Computed values

formula  space group  theory  result
Ca2SrBa4  R-3m  PET-MAD-S 1.6 (machine-learned potential)  C44 4.41 GPa; isotropic Poisson ratio (VRH) 0.304
FeWV2  Fm-3m  DFT-PBEsol  C44 98.61 GPa; isotropic Poisson ratio (VRH) 0.297; polycrystalline longitudinal elastic wave velocity vl 6.124 km/s; S-wave velocity of the polycrystalline material 3.289 km/s; θD from the mean sound velocity 467.7 K